Calculated properties

## monoclinic gallium oxide, Li-on-Ga substitution paired with a Ti-on-Ga substitution, charge 0, spin 1/2, on the Ga site with 4 O at a mean 1.84 Å and the Ga site with 6 O at a mean 2.00 Å, about C1 symmetry, nucleus: Ga with 6 O at 1.92 to 2.08 Å, 2.01 Å from the atom with the most spin
DD-PBE0 on HSE06 geometries results
site spin magnetisation (Voronoi-cell integration): -0.006 electrons

## Cl diffusion along the Σ13 (320)[001] symmetric tilt grain boundary in fcc Cu
RPBE results
remark: the same calculation in r2SCAN missed its lab check; may depend on the cell's width
change in diffusion activation energy from bulk to boundary (direction of lowest activation energy): -0.27 eV
activation energy in the easiest direction minus the bulk value, plus the segregation energy: -1.37 eV

## hydroxylated ($\bar{1}$11) face of monoclinic-phase HfO$_2$ bearing 2.3 terminal and 2.3 bridging OH groups per square nanometer, O atom (bonded to H and C, and to Hf of the surface; donating an H bond to O) of intact adsorbed tBuOH, at a coverage of 0.76/nm²
r²SCAN ΔSCF on r²SCAN+rVV10 geometries results
remark: its lab check passed, but had no case like this
binding energy E$_b$ of the oxygen 1s level with respect to the vacuum level of the surface without adsorbates (calibrated to one measured line): 537.47 eV
XPS chemical shift of O 1s from the substrate component: 2.27 eV
initial-state component of the O 1s binding energy shift with respect to the substrate line: 1.04 eV
O 1s final-state shift vs. the substrate line: 1.23 eV

## tungsten trioxide in P2$_1$/c, Ni interstitial
G₀W₀@r²SCAN + r²SCAN relaxation energies results
remark: a lower state may be missing; less sure for a partly filled d or f shell; the host's gap is unsure; not converged with the cell's size; not checked against measurements
trap level E$_t$ − E$_v$ (+3/+4): 0.63 eV

## gaseous CuI, name: copper monoiodide
G0W0@ωB97X-D3(BJ)//ωB97X-D3(BJ) results
remark: not checked against measurements
E$_B$ of occupied level 1 (numbered from the HOMO, degenerate levels grouped): 8.9 eV
E$_B$ of occupied level 2 (numbered from the HOMO, degenerate levels grouped): 9.8 eV
E$_B$ of occupied level 3 (numbered from the HOMO, degenerate levels grouped): 11.1 eV
E$_B$ of occupied level 4 (numbered from the HOMO, degenerate levels grouped): 11.4 eV
E$_B$ of occupied level 5 (numbered from the HOMO, degenerate levels grouped): 11.6 eV
E$_B$ of occupied level 6 (numbered from the HOMO, degenerate levels grouped): 20.0 eV

## the gas-phase protolysis TaBr3F2 + HF → TaBr2F3 + HBr
transition-state theory with Eckart tunneling on CCSD(T)//ωB97X-D3(BJ) results
remark: the same calculation in ωB97M-V missed its lab check on rates; its basis overbinds saddles with such heavy atoms, so the barrier is probably too low
log10 of the high-pressure-limit rate constant (cm³ molecule⁻¹ s⁻¹) at 100 °C: -12.7
log10 of the high-pressure-limit rate constant (cm³ molecule⁻¹ s⁻¹) at 200 °C: -12.8
log10 of the high-pressure-limit rate constant (cm³ molecule⁻¹ s⁻¹) at 300 °C: -12.8
log10 of the high-pressure-limit rate constant (cm³ molecule⁻¹ s⁻¹) at 400 °C: -12.7

## germanium, Ir on a lattice site, ground-state structure at each charge state q
DFT-r2SCAN results
defect relaxation volume in charge state +1 at E$_F$ = E$_{VBM}$: -2.6 Å^3
relaxation volume at charge +1, Fermi level at the bottom of the conduction band: 4.8 Å^3
rate of change of the formation energy with equibiaxial tensile strain in (001), charge +1, Fermi level at the top of the valence band: 15 meV/%
slope of defect formation energy vs. tensile strain, uniaxial stress along [110], charge +1, Fermi level at the valence band edge: 8 meV/%

## hafnon (hafnium silicate), N-on-O substitution paired with a missing O atom, charge +3, C1 symmetry, local vibrational mode: the highest of 2, an asymmetric O-N-Si stretch, in a phonon gap
DFT-r2SCAN results
remark: its lab check passed, but had no case like this
harmonic vibrational frequency: 772 1/cm
harmonic vibrational frequency with the defect's ¹⁴N replaced by ¹⁵N: 766 1/cm
harmonic vibrational frequency with ¹⁸O substituted for ¹⁶O at an O site 1.57 Å from the defect N atom: 744 1/cm

## SiHCl2 adsorbed on Si-terminated tetragonal WSi2(112) precovered with 14.5 Si per nm², 1.24 nm² cell
rev-vdW-DF2 results
remark: this method missed its lab check on clean surfaces; an adsorbed state may be short-lived; the search may have missed a lower arrangement of the layer
formation energy w.r.t. HCl(g) + SiH$_4$(g) + H$_2$(g): -2.66 eV
change in adsorbate binding energy from the clean surface (positive = weakened, negative = strengthened): -0.02 eV

## amorphous In-Ga-Zn-O (In:Ga:Zn = 5:1:3), Zn atom (bonded to 4 O at 1.97 to 2.00 Å), quenched, defect-free, sample ID 5
r²SCAN with semicore states results
remark: such values missed their lab check; a learned potential made the glass; the sign means little, as η is near 1
QCC C_Q for Zn-67: 18.6 MHz

## gaseous WOF4(OMe2), name: (dimethyl ether)tetrafluorooxotungsten
binary-encounter-Bethe (BEB) theory on G0W0 levels//ωB97X-D3(BJ) results
remark: not checked against measurements
k$_{ion}$ (Maxwellian electrons, k$_{BT}$ = 2 eV): 8.6e-17 m³/s
k$_{ion}$ (Maxwellian electrons, k$_{BT}$ = 3 eV): 1.2e-15 m³/s
k$_{ion}$ (Maxwellian electrons, k$_{BT}$ = 5 eV): 1.2e-14 m³/s
k$_{ion}$ (Maxwellian electrons, k$_{BT}$ = 10 eV): 8.4e-14 m³/s

## aqueous [Ta(C4H3O6)(OH)4]²⁻, distorted octahedral, singlet, ligand bound by 1 alcohol O and 1 carboxyl O, protonated at alcohol O; ligand, in any protonation state: L-tartrate
ωB97M-V/SMD//B3LYP-D4 with no outer waters results
IAO charge on Ta: 1.98 e
intrinsic atomic orbital charge on the L-tartrate ligand: -2.13 e
average IAO charge per hydroxide ligand: -0.46 e
max q$_{IAO}$(H): 0.413 e